Calculated properties

crystal, symmetry, system, theory, remark, E_f [eV]
CaMg11Pd, P-1, "neutral Mg vacancy (next to 2 Ca, 9 Mg and 1 Pd), 26-atom cell, from the pure elements", DFT (r2SCAN), -, 0.94
K2Hg2AsSb, P3m1, "neutral K interstitial, 24-atom cell, from the pure elements", PET-OMAD-S (machine-learned potential), -, 0.19
LaPd6In, P4/mmm, "neutral Pd vacancy (next to 2 In, 2 La and 8 Pd), 32-atom cell, from the pure elements", SCAN+rVV10, doubtful: it includes the strain energy of another functional's geometry, 1.29
Al₃O₁₂Sc₂Y₃ garnet, -, "neutral scandium on the yttrium site (ScY), 80-atom cell, chemical potentials of the pure elements", DFT (r2SCAN), -, 1.05
CdHg3Zn3Te7, R3m, "neutral Hg-on-Zn antisite (site 3 of 3), 42-atom cell, from the pure elements", r²SCAN+D3(BJ), -, 0.62
GaO₆Sr₂Ti, Fm3̄m, "neutral oxygen vacancy (VO), 30-atom cell, chemical potentials of the pure elements", DFT (r2SCAN), -, -0.38
Br₆CdNa₂Sn, R3, "neutral bromine vacancy (VBr) (site 2 of 2), 30-atom cell, chemical potentials of the pure elements", DFT (LDA), doubtful: it includes the strain energy of another functional's geometry, 3.23
Si5C, Cmc21, "neutral Si vacancy (site 5 of 5), 60-atom cell, C-rich", PET-MAD-S 1.6 (machine-learned potential), -, 1.44